When In5GaSe6 (Cm, #8) is calculated with optPBE-vdW, the electron effective mass is 0.09 m_e.
We ran PBEsol on SrSc2S4 (I422, #97) (in the unit cell of SrAl2S4) and found that its electron effective mass is 0.85 m_e.
When TiGeSi2O8 (P3) is calculated with r2SCAN, the electron effective mass is 3.59 m_e.
When ordered SrSi0.5Ge0.5H6 (R-3m, #166) (biaxially strained by -1.2% in the (0001) plane) is calculated with GLLB-SC, the electron effective mass is 0.35 m_e.
When C10H6Cl2N2S2 (P-1, #2) (at 4 GPa) is calculated with SCAN+rVV10, the electron effective mass is 0.74 m_e.
When C3H8ClNO4 (P2_1/c, #14) (at 1 GPa) is calculated with LDA, the electron effective mass is 1.35 m_e.
When CdZrF6 (Cmme, #67) (in the unit cell of PbZrF6) is calculated with PBEsol, the electron effective mass is 0.74 m_e.
We ran N12-SX on Se2S (P1, #1) ((001) in-plane biaxial strain of -3.6%, no out-of-plane cell relaxation) and found that its electron effective mass is 0.43 m_e.